Ti13Ca14H2O39 [Pm, No. 6] was studied in r2SCAN+U, where its calculated Eg (direct) equals 2.08 eV.